Calculated properties

With LDA, we obtain for a neutral N vacancy (site 1 of 2) in CsKNiC4N4 (C2/c) (44-atom cell) a net spin moment of the cell of 1 μB and a largest spin moment on one atom of 0.546 μB.
Calculations on orthorhombic Ba₄Au₃Zn (#25) with r²SCAN yield a density of states within about 0.4 eV of the Fermi level of 0.755 states/eV per atom.